With r²SCAN+rVV10, we obtain for a gain peak (mostly the symmetric C-H stretch of CH3 bonded to Si) in the infrared difference spectrum (after less before, reacting groups only, field normal to the surface, 20 cm-1 line width) of the step O-H* + SiMe3(NMe2) → O-SiMe3* + HNMe2 on 4H-SiC(0001) with 1 ML of OH atop the surface Si atoms (slab model with a cell area of 1.0 nm²) (remark: not checked against measurements; an idealized termination; the product may have lower forms) a height-matched single-line IR intensity gained per simulation cell of 9.7 km/mol.
Calculations on a gain peak (mostly the Si-O stretch of O bonded to Hf and Si) in the infrared difference spectrum (after less before, reacting groups only, field normal to the surface, 20 cm-1 line width) of the step O-H* + (O)2HfCl2* → (O)3HfCl* + HCl (earlier: HfCl4 binds at O-H and loses Cl as HCl, then the grafted group loses Cl as HCl to another O-H) on a-SiO2 surface at a coverage of 4.1 OH/nm² (slab model with a cell area of 1.5 nm²) with r²SCAN+rVV10 (remark: not checked against measurements; one small patch, and a learned potential made the glass; the product may have lower forms) yield a height-matched single-line IR intensity gained per simulation cell of 370 km/mol.
Calculations on a gain peak (mostly the O-H stretch of weakly hydrogen-bonded OH bonded to two Zr) in the infrared difference spectrum (after less before, reacting groups only, field normal to the surface, 20 cm-1 line width) of the step O-H* + HfCl4 → O-HfCl3* + HCl on hydroxylated m-ZrO2(-111) surface at a bridging OH coverage of 4.5 nm⁻² (slab model with a cell area of 1.3 nm²) with r²SCAN+rVV10 (remark: not checked against measurements; the product may have lower forms) yield a height-matched single-line IR intensity gained per simulation cell of 46 km/mol.
Calculations on a gain peak (mostly the O-H stretch of hydrogen-bonded OH bonded to two Al; the higher in wavenumber of 2 such) in the infrared difference spectrum (after less before, reacting groups only, field normal to the surface, 20 cm-1 line width) of the step O-H* + Hf(OMe)4 → O-Hf(OMe)3* + MeOH on α-Al2O3(0001) (hydroxylated, bridging OH: 15.3 nm⁻²) (slab model with a cell area of 1.4 nm²) with r²SCAN+rVV10 (remark: not checked against measurements; the product may have lower forms) yield a height-matched single-line IR intensity gained per simulation cell of 250 km/mol.
With r²SCAN+rVV10, we obtain for a gain peak (mostly the N-C stretch of CH3 bonded to N) in the infrared difference spectrum (after less before, reacting groups only, field normal to the surface, 20 cm-1 line width) of the step N-H* + Hf(NEtMe)4 → N-Hf(NEtMe)3* + HNEtMe on AlN(10-10) with 1 ML NH2 atop surface Al and 1 ML H atop surface N (one per site) (slab model with a cell area of 0.9 nm²) (remark: not checked against measurements; noisy force constants; the product may have lower forms) a height-matched single-line IR intensity gained per simulation cell of 4.9 km/mol.
Calculations on a gain peak (mostly the Si-H stretch of SiH bonded to Ge and two Si) in the infrared difference spectrum (after less before, reacting groups only, field normal to the surface, 20 cm-1 line width) of the step SiH2Cl2(g) → SiHCl2* + H* (at the two atoms of one dimer (bare Si and bare Ge)) on clean 2×1-reconstructed Si(001) surface (slab model with a cell area of 2.4 nm²) with r²SCAN+rVV10 (remark: not checked against measurements; this method's intensities are noisy on Si and Ge, and weak ones by twofold or more; the product may have lower forms) yield a height-matched single-line IR intensity gained per simulation cell of 10 km/mol.
Calculations on a gain peak (mostly the Si-H stretch of SiH bonded to two Ge and Si) in the infrared difference spectrum (after less before, reacting groups only, field normal to the surface, 20 cm-1 line width) of the step Si2H6(g) → Si2H5* + H* (at the two atoms of one dimer (bare Si and bare Si)) on clean Si0.25Ge0.75(001)-2×1 (slab model with a cell area of 2.5 nm²) with r²SCAN+rVV10 (remark: not checked against measurements; this method's intensities are noisy on Si and Ge, and weak ones by twofold or more; the product may have lower forms) yield a height-matched single-line IR intensity gained per simulation cell of 10 km/mol.
With r²SCAN+rVV10, we obtain for a gain peak (mostly the symmetric N-H stretch of hydrogen-bonded NH2 bonded to two Si) in the infrared difference spectrum (after less before, reacting groups only, field normal to the surface, 20 cm-1 line width) of the step N-MoF5* + NH3 → N-MoF4(NH2)* + HF (earlier: MoF6 binds at N-H and loses F as HF; one surface proton had also moved) on β-Si3N4(0001) with NH2 and NH coverages of 6.0 and 6.0 nm⁻² (slab model with a cell area of 1.5 nm²) (remark: not checked against measurements; the product may have lower forms) a height-matched single-line IR intensity gained per simulation cell of 99 km/mol.
With r²SCAN+rVV10, we obtain for a gain peak (mostly the antisymmetric stretch of H bonded to two Si) in the infrared difference spectrum (after less before, reacting groups only, field normal to the surface, 20 cm-1 line width) of the step Si2H6(g) → Si2H5* + H* (at the two atoms of one dimer (bare Si and bare Si)) on clean Si0.75Ge0.25(001)-2×1 (2.4 nm² cell) (remark: not checked against measurements; this method's intensities are noisy on Si and Ge, and weak ones by twofold or more; the product may have lower forms) a height-matched single-line IR intensity gained per simulation cell of 95 km/mol.
With r²SCAN+rVV10, we obtain for a gain peak (mostly the antisymmetric C-H stretch of CH3 bonded to Si) in the infrared difference spectrum (after less before, reacting groups only, field normal to the surface, 20 cm-1 line width) of the step SiH3CH3(g) → SiH2CH3* + H* (at two bonded surface atoms (bare Ge and bare Ge)) on Ge(110) slab with H atoms on the remaining surface sites (slab model with a cell area of 1.4 nm²) (remark: not checked against measurements; this method's intensities are noisy on Si and Ge, and weak ones by twofold or more; the product may have lower forms) a height-matched single-line IR intensity gained per simulation cell of 3.5 km/mol.
With r²SCAN+rVV10, we obtain for a gain peak (mostly the O-H stretch of hydrogen-bonded OH bonded to two Hf) in the infrared difference spectrum (after less before, reacting groups only, field normal to the surface, 20 cm-1 line width) of the step OH* + EtSH → SEt* + H2O on HfO2(-111) (monoclinic, hydroxylated, terminal OH 2.3/nm², bridging OH 2.3/nm²) (slab model with a cell area of 1.3 nm²) (remark: not checked against measurements; the product may have lower forms) a height-matched single-line IR intensity gained per simulation cell of 21 km/mol.